Simulation summary

## Cs2La2SSe3 (space group P3m1)
HSE12 results
computed E<sub>gap</sub>: 3.28 eV